According to DFT-HSE06, ordered Sn0.25Si0.75C2 (space group No. 156) has an electronic density of states near the Fermi level (within about 0.4 eV) of 0.074 states/eV per atom.
According to mBEEF, TiTa3Co7Cu (space group P3m1) has an electronic density of states near the Fermi level (within about 0.4 eV) of 0.961 states/eV per atom, a spin polarization near the Fermi level of 4.43 % and a maximum atom-resolved spin moment of 1.463 μ_B.
At the GFN1-xTB (tight binding) level, W3NbS4Se4 (space group No. 187) (-3% biaxial strain in the (0001) plane, other dimensions held) shows an electronic density of states near the Fermi level (within about 0.4 eV) of 0.474 states/eV per atom.
At the DFT-PBEsol level, BaLaP2O8 (space group P-3m1) shows an electronic density of states near the Fermi level (within about 0.4 eV) of 0.783 states/eV per atom.